Within DFT (r2SCAN), Ta2Ni on ZnS(110) is found to have an interface energy per unit area of 0.59 J m-2.

Within r²SCAN+rVV10, ZnTe(110) grown on CsCl(110) is found to have a separation work of 0.21 J m-2, a minimum distance across the interface d_min of 3.91 angstrom and an interfacial dipole of 0.26 eV.

TaB2(10-12) grown on Sr3Ti2O7(001) was studied in r²SCAN+rVV10 (remark: this method failed a lab check: work of separation), where its separation work equals 1.72 J m-2.

Within r²SCAN+rVV10 with HSE06 band edges, Ni3Sn4(001) on NiO(100) (remark: this method failed a lab check: a barrier's change between two metals on one substrate) is found to have an electron injection barrier of 1.96 eV and a hole injection barrier of 2.67 eV.

WB2/GaN(000-1) was studied in DFT (r2SCAN), where its interface energy per unit area equals 1.26 J m-2.

Within a dielectric-dependent hybrid + SOC, BiScO3/KTa0.25Nb0.75O3 on BaTiO3(001) is found to have a valence band offset (BiScO3 relative to KTa0.25Nb0.75O3) of 0.703 eV, a calculated E_g(BiScO3) of 3.520 eV and a calculated E_g(KTa0.25Nb0.75O3) of 3.019 eV.

Within r²SCAN+rVV10 with HSE06 band edges, the GaAs(110)/BP(110) heterojunction is found to have a valence band offset (GaAs relative to BP) of 0.02 eV and a conduction band offset (GaAs relative to BP) of -0.63 eV.

ZrSi2(021) grown on RuAl(100) was studied in r²SCAN+rVV10, where its separation work equals 5.68 J m-2, its minimum distance across the interface d_min equals 2.24 angstrom and its V_CPD equals 0.42 eV.

Within HSE06 + SOC, CdSe0.75Te0.25/AlSb on CdSe0.75Te0.25(110) (remark: this method failed a lab check: barrier for electrons) is found to have a conduction band offset (AlSb relative to CdSe0.75Te0.25) of 1.208 eV.

a bilayer with PtTe2 on top of PtSeTe was studied in r²SCAN+rVV10 with HSE06 band edges, where its conduction band offset (PtTe2 relative to PtSeTe) equals -0.194 eV.

the Cu2ZnSiS4(110)/Er2O2Se(01-11) heterojunction was studied in r²SCAN+rVV10 with HSE06 band edges (remark: 4f levels left out), where its valence band offset (Cu2ZnSiS4 relative to Er2O2Se) equals 0.37 eV and its conduction band offset (Cu2ZnSiS4 relative to Er2O2Se) equals 0.10 eV.

Within r²SCAN with hybrid band edges, a-Lu0.6Zr0.4O1.03N0.44 in contact with GaN (remark: a learned potential made the glass; this method failed a lab check: barrier for electrons) is found to have a conduction-band offset ΔE_c (barrier for electrons) of 1.039 eV.

Within r²SCAN+rVV10, Zn(0001) on SrHfO3(001) (orthorhombic perovskite structure) is found to have an interface spacing of 2.42 angstrom.

GeBi2Te4 on SnS2 was studied in r²SCAN+rVV10 with HSE06 band edges (remark: this method failed a lab check: barrier for holes), where its valence band offset (SnS2 relative to GeBi2Te4) equals -1.840 eV.

Within dielectric-dependent PBE0, a-Sc0.6Y0.4O1.5 in contact with 4H-SiC (remark: a learned potential made the glass) is found to have a calculated gate dielectric bandgap of 5.809 eV.

Within r²SCAN+rVV10 with HSE06 band edges, C2/c Ta2O5(100) on F-43m ZnS(110) is found to have a valence band offset (Ta2O5 relative to ZnS) of -2.31 eV and a conduction band offset (Ta2O5 relative to ZnS) of -1.02 eV.

Within r²SCAN+rVV10 with dielectric-dependent hybrid r²SCAN band edges, I-42d CuGaS2(110) on I-42d CuAlS2(110) (remark: this method missed its lab check) is found to have a conduction band offset (CuGaS2 relative to CuAlS2) of -0.73 eV.

Within dielectric-dependent PBE0, a-Ti0.7Si0.3O1.45N0.36 in contact with Si (remark: a learned potential made the glass; this method failed its lab check) is found to have a calculated gate dielectric bandgap of 4.275 eV.

the LaInO3(110)/LiNbO2(0001) heterojunction was studied in r²SCAN+rVV10 with HSE06 band edges, where its valence band offset (LaInO3 relative to LiNbO2) equals -2.53 eV and its conduction band offset (LaInO3 relative to LiNbO2) equals -0.54 eV.

crystalline V3WN4 in contact with a-ZrO2, with 4.5 O/nm² at the interface was studied in DFT (r2SCAN) (remark: a learned potential made the glass; this method failed its lab check), where its effective gate work function φ_m,eff equals 4.759 eV.

Within r²SCAN+rVV10, ZrB2(0001) grown on Te2O5(001) is found to have a minimum distance across the interface d_min of 2.03 angstrom and an interfacial dipole of -1.38 eV.

a film of Ag(001) on olivine-type Mg2SiO4(100) was studied in r²SCAN+rVV10 (remark: this method failed a lab check: a work of adhesion's change between two substrates), where its ideal work of separation (W_sep) equals 0.85 J m-2, its work of adhesion (lesser of the work of separation and twice the metal surface energy) equals 0.85 J m-2 and its wetting angle θ equals 110 °.

Within DFT (r2SCAN), Al(001) on Si(001) (remark: an idealized interface; this method failed its lab check) is found to have an n-type Schottky barrier height of 0.63 eV and a Schottky barrier height to p-type material, φ_Bp of 0.15 eV.

V/InP(001) was studied in DFT (r2SCAN), where its interface energy per unit area equals -0.54 J m-2.

O interstitial at the NiSi/Si interface with NiSi(212) ∥ Si(001) (1.69×10¹⁴ atoms/cm²) was studied in DFT (r2SCAN) (remark: another sort of site lies lower; the contact is strongly strained; an idealized interface; this method failed its lab check), where its energy difference, interstitial in the Si interior minus principal interface site equals 0.80 eV, its energy difference, interfacial interstitial minus principal interface site equals 0.00 eV, its energy of the interstitial configuration in the interior of the NiSi layer, measured from the primary interface site equals 3.25 eV and its energy difference ΔE (Ni site in the bulk-like region of NiSi minus main interfacial site) equals 2.25 eV.

Within DFT (r2SCAN), the Mg-for-Ga or Mg-for-In substitution at the heterointerface of In0.25Ga0.75As on (001)-oriented GaAs (1.56×10¹⁴ atoms/cm²) is found to have a dopant energy at the interface relative to that in bulk GaAs of -0.25 eV, a dopant energy at the interface relative to that in bulk In0.25Ga0.75As of 0.06 eV and a ΔE for solute transfer (bulk GaAs → bulk In0.25Ga0.75As) of -0.30 eV.

Within r²SCAN with hybrid band edges, a-Sr0.8Al0.2O1.1 in contact with 4H-SiC (remark: a learned potential made the glass) is found to have a valence-band offset ΔE_v (barrier for holes) of 1.953 eV.

a film of Ru(0001) on matlockite-type LaOCl(001) was studied in r²SCAN+rVV10 with HSE06 band edges, where its electron injection barrier equals 1.83 eV.

Within r²SCAN+rVV10 with HSE06 band edges, the BeS(110)/ZnO(10-10) heterojunction is found to have a valence band offset (BeS relative to ZnO) of 0.42 eV and a conduction band offset (BeS relative to ZnO) of 1.98 eV.

Within r²SCAN with hybrid band edges, amorphous Ti0.9Dy0.1O1.95 on GaN (remark: a learned potential made the glass; this method failed a lab check: barrier for electrons; 4f levels left out) is found to have a conduction-band offset ΔE_c (barrier for electrons) of 0.607 eV.

Within r²SCAN+rVV10 with HSE06 band edges, the GaSb(100)/InAs(100) heterojunction, coincidence cell 3 is found to have a valence band offset (GaSb relative to InAs) of 0.57 eV. Measurements on the interface of GaSb with InAs find a valence band offset of 0.51 eV (GaSb's edge is the higher, 300 K, from measured broken-gap overlap plus InAs gap).

Within r²SCAN with HSE06 band edges, Y2Au on AlN(10-10) (remark: this method failed its lab check) is found to have an electron injection barrier of 2.82 eV and a hole injection barrier of 2.78 eV.